According to r²SCAN+rVV10, AsH$_{3}$ adsorbate on hexagonal La$_{2}$O$_{3}$(0001) bearing 10.0 OH per nm² from hydroxylation (molecular adsorption, coverage 0.83 nm⁻²) (remark: one of several forms of this termination; the surface is metastable, as it has a lower form; a bond of the surface opens) has a net Bader charge on the adsorbate of 0.00 e and a vacuum level shift on adsorption of 0.20 eV.